Computed values

1. the Σ17 (410)[001] symmetric tilt grain boundary in fcc Cu, pulled along its normal at 0 K with the lateral lattice held, 54-site bicrystal 3.6 Å across at its narrowest with boundaries 12 Å apart, 450 eV cutoff, strain counted from the clean bicrystal's length: DFT-r2SCAN most-stretched Cu–Cu bond length at 0% strain 2.98 Å, distance from the center of the largest void to the nearest nucleus at 0% strain 2.0 Å